Simulation summary

r2SCAN meta-GGA gives an In atom (neighbours O at 2.07, 2.11, 2.22, 2.22 and 2.29 Å; nearest metal Ga at 2.79 Å; 5.17 Å from the defect) at an O vacancy (charge +1; the missing O was bonded to 1 In, 1 Ga and 1 Zn; nearest metals Ga at 1.6 Å, Zn at 2.4 Å, In at 3.3 Å, Zn at 3.3 Å and Zn at 3.4 Å) in low-density amorphous InGaZnO4 (5.24 g/cm³) (remark: a learned potential made the glass; this form is never the stable one in HSE06) a net s spin on the atom (in its PAW sphere) of 0.002 electrons, a net p spin on the atom (in its PAW sphere) of 0.001 electrons and a net d spin on the atom (in its PAW sphere) of 0.000 electrons.